Simulation summary

Crystal	Space group	Method	Remark	E_f [eV/atom]	experimental value
tetragonal CuInBr4 (copper indium bromide)	I-4, No. 82	MS-PBEl	doubtful: it includes the strain energy of another functional's geometry	-0.6	-
monoclinic Zn2ZrTiN4 (zinc zirconium titanium nitride)	P2/m, No. 10	GGA-PBEsol	-	-0.9	-
rhombohedral LaHfAs2 (lanthanum hafnium arsenide)	R-3m, No. 166	rMS-RPBEl	-	-1.3	-
trigonal SiP	P-3m1, No. 164	HSE06+D3(BJ)	doubtful: it includes the strain energy of another functional's geometry	-0.1	SiP (Cmc21): formation enthalpy = -62 kJ/mol (298 K, relative to white phosphorus)
Cu3In2FeS6	C2	mBEEF	not the ground state; doubtful: it includes the strain energy of another functional's geometry	-0.5	-
Cd2SnSe4	I-42m	PET-OMat-S (machine-learned potential)	-	-0.5	-
CaPdAlGe	R3m	LDA	-	-0.7	-
orthorhombic intermetallic W3RhAl4	Cmmm, No. 65	SCAN	doubtful: it includes the strain energy of another functional's geometry	-0.2	-